DFT results

Crystal; Symmetry; Case; Theory; Remark; Defect formation enthalpy ΔHf [eV]
FeCo2; R3m; neutral Fe-site vacancy (6-fold site), Fe-rich environment, 24 atoms per supercell; GAM; doubtful: it includes the strain energy of another functional's geometry; -0.3
Ba2Ag2AsSb; P-6m2; neutral As vacancy, 24-atom cell, from the pure elements; DFT (r2SCAN); -; 3.3